Simulation summary

r2SCAN+D3(BJ)+SOC run on Nb2C (space group No. 58) finished: computed energy band gap = 0.00 eV; vs expt.: NbC0.5 (alloy, orthorhombic): band gap = 0 eV (a metal, no gap)
HSE run on CdZn3Hg2S5Se (space group No. 8), keeping the MgZn3Hg2S5Se lattice finished: computed min. direct gap = 1.452 eV